Calculated properties

WC run on Cu2ICl [P-4m2] finished: volume per atom = 22.6 A^3/atom
HSE06 run on CrAs2 [Pnn2], neutral H interstitial defect, 36-atom supercell finished: calculated E_gap (HOMO-LUMO) = 0.000 eV